Computed values

Within Boltzmann equation in r2SCAN+U, lithium lanthanum niobium oxide (LiLa2NbO6) in P21/c is found to have a share of the lattice thermal conductivity that is tunnelling between modes at 300 K by the Boltzmann equation in r2SCAN+U of 24.74 %, a ratio of the best direction's lattice thermal conductivity to the worst's at 300 K by the Boltzmann equation in r2SCAN+U of 1.39, a lattice thermal conductivity in its worst direction at 300 K by the Boltzmann equation in r2SCAN+U of 1.63 W/(m K), a mean width of the phonons, as a share of their frequency, at 300 K by the Boltzmann equation in r2SCAN+U of 5.38 % and a mean lattice thermal conductivity in r2SCAN+U at 300 K of 2.00 W/(m K).
Sr4Cu2O7 in P21/c was studied in Boltzmann equation in r2SCAN+U, where its share of the lattice thermal conductivity that is tunnelling between modes at 300 K by the Boltzmann equation in r2SCAN+U equals 10.40 %, its ratio of the best direction's lattice thermal conductivity to the worst's at 300 K by the Boltzmann equation in r2SCAN+U equals 1.34, its lattice thermal conductivity in its worst direction at 300 K by the Boltzmann equation in r2SCAN+U equals 3.31 W/(m K), its mean width of the phonons, as a share of their frequency, in r2SCAN+U at 300 K equals 2.9 % and its mean lattice thermal conductivity in r2SCAN+U at 300 K equals 3.77 W/(m K).
aluminum vanadium oxide (Al2V2O7) in C2/c was studied in Boltzmann equation in r2SCAN+U, where its share of the lattice thermal conductivity that is tunnelling between modes at 300 K by the Boltzmann equation in r2SCAN+U equals 18.52 % and its mean width of the phonons, as a share of their frequency, in r2SCAN+U at 300 K equals 2.6 %.
Within Boltzmann equation in r2SCAN+U, lithium copper iron oxide (Li3CuFe2O6) in C2/m is found to have a share of the lattice thermal conductivity that is tunnelling between modes at 300 K by the Boltzmann equation in r2SCAN+U of 7.35 % and a mean width of the phonons, as a share of their frequency, at 300 K by the Boltzmann equation in r2SCAN+U of 3.04 %.
CuAsO4 in C2/c was studied in Boltzmann equation in r2SCAN+U, where its share of the lattice thermal conductivity that is tunnelling between modes at 300 K by the Boltzmann equation in r2SCAN+U equals 2.05 %, its ratio of the best direction's lattice thermal conductivity to the worst's at 300 K by the Boltzmann equation in r2SCAN+U equals 2.62, its lattice thermal conductivity in its worst direction at 300 K by the Boltzmann equation in r2SCAN+U equals 6.90 W/(m K), its mean width of the phonons, as a share of their frequency, in r2SCAN+U at 300 K equals 1.2 % and its mean lattice thermal conductivity in r2SCAN+U at 300 K equals 12.07 W/(m K).
Within Boltzmann equation in r2SCAN+U, inverse trirutile Cr2WO6 in P42/mnm is found to have a share of the lattice thermal conductivity that is tunnelling between modes at 300 K by the Boltzmann equation in r2SCAN+U of 1.36 % and a mean width of the phonons, as a share of their frequency, at 300 K by the Boltzmann equation in r2SCAN+U of 0.84 %.
zircon gadolinium vanadate was studied in Boltzmann equation in r2SCAN+U, where its share of the lattice thermal conductivity that is tunnelling between modes at 300 K by the Boltzmann equation in r2SCAN+U equals 4.37 % and its mean width of the phonons, as a share of their frequency, at 300 K by the Boltzmann equation in r2SCAN+U equals 1.96 %.
Zn2CoTeO6 in C2/c was studied in Boltzmann equation in r2SCAN+U, where its share of the lattice thermal conductivity that is tunnelling between modes at 300 K by the Boltzmann equation in r2SCAN+U equals 3.03 % and its mean width of the phonons, as a share of their frequency, in r2SCAN+U at 300 K equals 1.7 %.
Within Boltzmann equation in r2SCAN+U, lithium bismuth nickel oxide (Li2BiNi3O8) in R-3 is found to have a share of the lattice thermal conductivity that is tunnelling between modes at 300 K by the Boltzmann equation in r2SCAN+U of 3.06 % and a mean width of the phonons, as a share of their frequency, in r2SCAN+U at 300 K of 1.3 %.
lanthanum copper molybdenum oxide (La4Cu3MoO12) in P21/m was studied in Boltzmann equation in r2SCAN+U, where its share of the lattice thermal conductivity that is tunnelling between modes at 300 K by the Boltzmann equation in r2SCAN+U equals 25.19 % and its mean width of the phonons, as a share of their frequency, at 300 K by the Boltzmann equation in r2SCAN+U equals 3.70 %.
SrCu2O2 in I41/amd was studied in Boltzmann equation in r2SCAN+U, where its share of the lattice thermal conductivity that is tunnelling between modes at 300 K by the Boltzmann equation in r2SCAN+U equals 12.12 %, its ratio of the best direction's lattice thermal conductivity to the worst's at 300 K by the Boltzmann equation in r2SCAN+U equals 1.09, its lattice thermal conductivity in its worst direction at 300 K by the Boltzmann equation in r2SCAN+U equals 2.59 W/(m K), its mean width of the phonons, as a share of their frequency, at 300 K by the Boltzmann equation in r2SCAN+U equals 4.85 % and its mean lattice thermal conductivity at 300 K by the Boltzmann equation in r2SCAN+U equals 2.67 W/(m K).
ferrous pseudobrookite (iron dititanate) was studied in Boltzmann equation in r2SCAN+U, where its share of the lattice thermal conductivity that is tunnelling between modes at 300 K by the Boltzmann equation in r2SCAN+U equals 8.48 % and its mean width of the phonons, as a share of their frequency, in r2SCAN+U at 300 K equals 3.1 %.
Fe7O4(PO4)4 in P-1 was studied in Boltzmann equation in r2SCAN+U, where its share of the lattice thermal conductivity that is tunnelling between modes at 300 K by the Boltzmann equation in r2SCAN+U equals 23.52 % and its mean width of the phonons, as a share of their frequency, in r2SCAN+U at 300 K equals 3.1 %.
NdCr3(BO3)4 in R32 was studied in Boltzmann equation in r2SCAN+U, where its share of the lattice thermal conductivity that is tunnelling between modes at 300 K by the Boltzmann equation in r2SCAN+U equals 5.47 % and its mean width of the phonons, as a share of their frequency, at 300 K by the Boltzmann equation in r2SCAN+U equals 1.02 %.
Within Boltzmann equation in r2SCAN+U, copper niobium oxide (Cu11Nb6O26) in P-1 is found to have a share of the lattice thermal conductivity that is tunnelling between modes at 300 K by the Boltzmann equation in r2SCAN+U of 19.31 % and a mean width of the phonons, as a share of their frequency, at 300 K by the Boltzmann equation in r2SCAN+U of 2.87 %.
alpha-copper(II) orthovanadate was studied in Boltzmann equation in r2SCAN+U, where its share of the lattice thermal conductivity that is tunnelling between modes at 300 K by the Boltzmann equation in r2SCAN+U equals 15.01 % and its mean width of the phonons, as a share of their frequency, in r2SCAN+U at 300 K equals 3.9 %.